{"compound": "otherwise H-covered Si(001)-2×1, with one Sn atom just under the site", "system": "reaction Cl* + H* → HCl(g) (recombinative desorption) at neighbouring atoms of two dimers in one row (Si-Cl and Si-H), 2.36 nm² cell", "method": "rev-vdW-DF2//r2SCAN+rVV10", "remark": "not checked against measurements", "energy of reaction to the separated products [eV]": 3.08, "reaction energy, final state = products on the surface before desorption [eV]": 2.80, "desorption energy of the gaseous product [eV]": 0.28}
{"compound": "the gas-phase dissociative electron attachment e⁻ + SiClBrI → SiClI⁻ + Br", "method": "ωB97M-V//ωB97X-D3(BJ)", "remark": "not checked against measurements", "0 K thermochemical threshold energy [eV]": 0.61}
{"compound": "amorphous In-Ga oxide (In:Ga = 2:1)", "system": "O atom (bonded to 1 In and 2 Ga; 2.52 Å from the defect) at an O vacancy holding one H (charge -1; as H on metal; the missing O was bonded to 3 In and 1 Ga; nearest metals In at 1.7 Å, Ga at 2.2 Å, In at 2.2 Å, Ga at 2.5 Å and Ga at 3.5 Å)", "method": "DFT-r2SCAN", "remark": "such values missed their lab check; a learned potential made the glass; metals trap two of the electrons, and in HSE06 such forms are almost never as stable as charge +1", "¹⁷O quadrupole coupling C_Q (eQV_zz/h) [MHz]": 6.66, "η (EFG)": 0.27}
{"compound": "amorphous oxide of In and Ga in the atomic ratio 1:1", "system": "O atom (bonded to 2 In and 2 Ga; 2.72 Å from the defect) at an O vacancy (charge 0; the missing O was bonded to 1 In and 2 Ga; nearest metals Ga at 1.7 Å, Ga at 1.7 Å, In at 2.5 Å, In at 2.9 Å and Ga at 3.2 Å)", "method": "DFT-r2SCAN", "remark": "such values missed their lab check; a learned potential made the glass", "¹⁷O quadrupole coupling C_Q (eQV_zz/h) [MHz]": -0.91, "η (EFG)": 0.59}
{"compound": "R3m InGaZnO₄ with Sc substituted for 6.25% of the In atoms (7.7×10²⁰ cm⁻³)", "system": "crystalline, separate Ga and Zn layers, periodic dopants (q = 0), cell fixed to the undoped r2SCAN lattice", "method": "DFT-r2SCAN", "remark": "not checked against measurements", "average linear lattice expansion if the cell were free to relax [%]": -0.053, "eigenstrain along the c axis [%]": -0.048, "lattice strain perpendicular to the c axis upon cell relaxation [%]": -0.056, "linear lattice strain per unit dopant concentration [Å³]": -0.70, "calculated change in E_g due only to the lattice strain from the dopants [eV]": 0.006}
{"compound": "the reaction SiI* + H* → HI* + Si* on Si-terminated TiSi(210) (axes b < c < a)", "method": "rev-vdW-DF2", "remark": "this method missed its lab check; the saddle is only one stage's, and another may be higher; DFT didn't follow the whole path", "activation barrier from reactants adsorbed at infinite separation [eV]": 1.74}
{"compound": "Si(111) covered by 1 ML H (one per top Si atom)", "system": "etch step (*Si)2SiF2 + H2O(g) → (*Si)SiF2(OH) + *SiH (H2O breaking the Si-Si back bond; once the site has reacted with 1 HF), 1.15 nm² surface cell", "method": "transition-state theory on rev-vdW-DF2//r2SCAN+rVV10", "remark": "r2SCAN+rVV10 missed its lab check on barriers", "log10(rate/s⁻¹) per free site, from the gas at 1 Torr and 25 °C": -13.0, "log10(rate/s⁻¹) per free site, from the gas at 1 Torr and 250 °C": -6.4, "log10(rate/s⁻¹) per free site, from the gas at 1 Torr and 600 °C": -2.8, "log10 of the kinetic constant in s⁻¹ for the adsorbed molecule passing over the barrier at 25 °C": -6.5, "log10 of the kinetic constant in s⁻¹ for the adsorbed molecule passing over the barrier at 250 °C": 0.9}
{"compound": "trisilylamine adsorbed on bare MgO(100)", "system": "coverage 0.71 per nm², intact", "method": "HSE06-D3//r2SCAN+rVV10", "remark": "not checked against measurements; at best metastable, as a reacted form is lower in r2SCAN+rVV10", "energy of adsorption, negative when adsorption is favorable [eV]": -1.79}
{"compound": "CH₃C(C)CH* → CH₃C(C)C* + H* on Ir(111)", "method": "harmonic transition-state theory on optB88-vdW//rev-vdW-DF2", "remark": "the same calculation in rev-vdW-DF2 missed its lab check on barriers", "log10(k_f/s⁻¹) at 200 °C": 4.4, "log10(k_f/s⁻¹) at 300 °C": 5.9, "log10(k_f/s⁻¹) at 400 °C": 7.0, "log10 k_b (s⁻¹ per site, unit coverages) at 300 °C": 8.3}
{"compound": "isolated slab with 5 metal-atom layers built from bulk ferroelectric Pca21 HfO₂ in the (111) orientation", "system": "polar axis along c, 1 O per surface replaced by 2 Cl each, per 45 Å² cell", "method": "r2SCAN+rVV10", "remark": "not checked against measurements", "out-of-plane distance between metal-ion layers 1 and 2, numbered from the positively poled face [Å]": 2.974, "out-of-plane distance between metal-ion layers 2 and 3, numbered from the positively poled face [Å]": 2.969, "out-of-plane distance between metal-ion layers 3 and 4, numbered from the positively poled face [Å]": 2.976, "out-of-plane distance between metal-ion layers 4 and 5, numbered from the positively poled face [Å]": 2.995}
{"compound": "Mo₃Al₈", "space_group": "C2/m, no. 12", "system": "stoichiometric composition, β = 101°", "method": "r2SCAN + transition-state theory with r2SCAN vibrations", "remark": "this method missed its lab check on diffusion in compounds; a lower path may exist", "diffusion activation energy Q of Mo along [010] for net transport, not tracer diffusion, at 300 °C [eV]": 4.54, "log10 of the mass-transport (non-tracer) diffusion coefficient of Mo along the b axis in cm²/s at 100 °C": -62.9, "log10 of the mass-transport (non-tracer) diffusion coefficient of Mo along the b axis in cm²/s at 300 °C": -41.6, "log10 of the mass-transport (non-tracer) diffusion coefficient of Mo along the b axis in cm²/s at 400 °C": -35.6, "Arrhenius prefactor for net Mo transport diffusivity (not tracer diffusivity) along b [cm²/s]": 0.02, "ΔV* for Mo diffusion ∥ b (net transport, not tracer) [atomic volumes]": 1.30}
{"compound": "AlCu", "space_group": "C2/m, no. 12", "system": "vacant Al site, cell_angle_beta 125", "method": "PBEsol + transition-state theory with r2SCAN vibrations", "remark": "the same calculation in r2SCAN missed its lab check on diffusion in compounds; its lowest form is Cu vacancy plus Cu on Al's site", "log10 of the defect diffusion coefficient along the b axis in cm²/s at 300 °C": -10.4}
{"compound": "amorphous oxide of Ga and Zn in the atomic ratio 5:1", "system": "O atom (bonded to 2 Ga and 1 Zn; 3.06 Å from the defect) at interstitial H (charge -1; as H on metal; nearest metals Ga at 1.5 Å, Ga at 1.8 Å, Ga at 3.0 Å, Ga at 3.1 Å and Ga at 3.2 Å)", "method": "DFT-r2SCAN", "remark": "such values missed their lab check; a learned potential made the glass; usually not the lowest form at this charge", "¹⁷O quadrupole coupling C_Q (eQV_zz/h) [MHz]": -4.70, "η (EFG)": 0.62}
{"compound": "β-Si₃N₄", "system": "Ti-for-Si substitution paired with a vacant N site, charge -2, spin 1/2, on the N site with 3 Si at a mean 1.74 Å, about Cs symmetry, nucleus: Ti with 3 N at 2.00 to 2.02 Å, part of the defect and with the most spin", "method": "r2SCAN on HSE06 geometries", "remark": "transition-metal guests' couplings missed their lab check; much of the isotropic part may be the PAW potential's error; the orbital term is left out, and may be large; in a test radical the isotropic part was over 25% off the all-electron value", "⁴⁷Ti isotropic hyperfine coupling constant [MHz]": 8.01}
{"compound": "gaseous CH2Ph⁺", "system": "singlet, cation of: benzyl radical", "method": "ωB97X-D3(BJ)", "q_Hirshfeld(CH₂ group) [e]": 0.35, "Hirshfeld partial atomic charge on the carbon without a bonded hydrogen neighbour [e]": 0.00, "min. signed Hirshfeld charge on one CH unit [e]": 0.08, "Hirshfeld charge of the most positive CH group [e]": 0.19}
{"compound": "gaseous Rh(CNMe)", "system": "name: (methyl isocyanide)rhodium", "method": "ωB97M-V//ωB97X-D3(BJ)", "Rh 5s character of the excess-electron orbital in the relaxed anion [%]": 54, "Rh 4d character of the excess-electron orbital in the relaxed anion [%]": 40, "√⟨r²⟩ of the excess-electron orbital at the anion's equilibrium structure [Å]": 1.9}
{"compound": "RhSr₂", "space_group": "Fm-3m, no. 225", "system": "structure optimized with r2SCAN", "method": "PBEsol + Boltzmann transport with a constant mean free path", "remark": "not checked against measurements; the lattice has imaginary phonons at 295 K in one or more functionals", "Δρ_⊥/ρ_0 (orbital, averaged over three axes, Bλ = 100 T·nm) [%]": 0.38, "Δρ_⊥/ρ_0 (orbital, averaged over three axes, Bλ = 1000 T·nm) [%]": 24, "three-axis-averaged longitudinal orbital magnetoresistance at Bλ = 100 T·nm [%]": 0.65, "three-axis-averaged longitudinal orbital magnetoresistance at Bλ = 1000 T·nm [%]": 28}
{"compound": "thermal ALD of TaSi2 on Si-terminated TaSi2(10-12) from Ta((CH3)3CN)(N(CH3)2)3, then SiH3N(CH3)2", "system": "doses: 10 Pa for 2 s then 100 Pa for 10 s, with 5 s purges", "method": "a mean-field microkinetic model on optB88-vdW//rev-vdW-DF2 (worse than guessing on published processes)", "remark": "this model missed its lab check; growth from the precursor alone may be false; the model has no sink for the precursor's carbon, so any that stays limits growth; saturation is unsure, as dense layers rebuild the surface; no growth of TaSi2, with solid SiC favoured; that may be false, as this functional puts deposition too far uphill; the precursor alone deposits more if its residues can form a compound; not yet steady", "net number of Si atoms deposited per unit area per cycle at 300 °C [atoms/nm²]": 0.048, "net number of Ta atoms deposited per unit area per cycle at 300 °C [atoms/nm²]": 0.024}
{"compound": "dissociation of Ir(CH₃CH(CH₂)CH₃)F₅* into IrF₅* and CH₃CH(CH₂)CH₃* on Al/Ir-terminated IrAl(110)", "method": "harmonic transition-state theory on rev-vdW-DF2", "remark": "this method missed its lab check on barriers; the barrier may be far too high, as the path may not begin at the reactant's lowest pose; only an estimate, as no saddle converged", "log10 k_b (s⁻¹ per site, unit coverages) at 300 °C": 4.5}
{"compound": "gaseous AlMe(NEtMe)", "system": "name: (ethylmethylamido)(methyl)aluminium", "method": "ωB97M-V//ωB97X-D3(BJ)", "Al 3p character of the excess-electron orbital in the relaxed anion [%]": 38, "Al 3s character of the excess-electron orbital in the relaxed anion [%]": 37, "C 2p character of the excess-electron orbital in the relaxed anion [%]": 9, "excess-electron MO fraction outside the free atoms' occupied AO shells (optimized anion) [%]": 7, "√⟨r²⟩ of the excess-electron orbital at the anion's equilibrium structure [Å]": 2.1}
{"compound": "amorphous In₂O₃", "system": "O atom (bonded to 3 In; 2.94 Å from the defect) at interstitial H (charge -1; as H on metal; nearest metals In at 1.7 Å, In at 2.0 Å, In at 3.0 Å, In at 3.1 Å and In at 3.1 Å)", "method": "DFT-r2SCAN", "remark": "not checked against measurements; a learned potential made the glass; usually not the lowest form at this charge; includes a lasting rearrangement of the glass; without the cell's charged background, about 0.2 eV higher per unit of positive charge; with the core hole its sign may differ", "initial-state O 1s core-level binding energy shift relative to the O average in the defect-free film [eV]": -0.02, "O 1s binding energy shift in the initial-state approximation, relative to the same atom without the defect [eV]": 0.01}
{"compound": "Al(100) + 0.8 H/nm² (adsorbed on the bare surface)", "system": "reaction H(g) → H(surface), 1.27 nm² surface cell", "method": "rev-vdW-DF2//r2SCAN+rVV10", "remark": "r2SCAN+rVV10 missed its lab check", "mean differential reaction energy over the range from zero to this coverage [eV]": -2.35}
{"compound": "gaseous MoH(OSiH2OSiH2OSiH2OSiH3)Cp2", "method": "ωB97X-D3(BJ)", "permanent dipole moment [D]": 5.73}
{"compound": "gaseous Nb(NtBu)(OH)", "system": "name: (tert-butylimido)(hydroxo)niobium", "method": "ωB97M-V//ωB97X-D3(BJ)", "remark": "a ground state's spin is unsure", "Nb 4d character of the excess-electron orbital in the relaxed anion [%]": 75, "Nb 5s character of the excess-electron orbital in the relaxed anion [%]": 13, "excess-electron MO fraction outside the free atoms' occupied AO shells (optimized anion) [%]": 7, "√⟨r²⟩ of the excess-electron orbital at the anion's equilibrium structure [Å]": 1.6}